Calculated properties

Formula, Space group, Functional, Formation energy from the elements [eV per atom]
rhombohedral La₈AsSe₄S₃, R3̄m, r2SCAN+rVV10, -2.31
cubic Cs₄U₃NpS₁₂, Im3̄m, r2SCAN+rVV10, -1.64
tetragonal RbBa₂Nb₃O₁₀, P4/mmm, r2SCAN, -3.04
C10H7Fe2NO7Se2, P-1, r2SCAN+rVV10, -0.47
Sr2Mn12As7, P-6, r2SCAN, -0.50
tetragonal Y₂ZrInC, P4/mmm, r2SCAN, -0.64
monoclinic Na₂In₂IrO₆, C2/m, r2SCAN, -1.55
La4RhBr5, C2/m, r2SCAN+rVV10, -1.76
monoclinic RhPtGe₂, P2₁/m, r2SCAN, -0.57
Nb2FePt9, P4/mmm, r2SCAN, -0.55
orthorhombic SrCaCuTe₃, Cmcm, r2SCAN+rVV10, -1.25
trigonal NaSrLaH₆, P3, r2SCAN, -0.58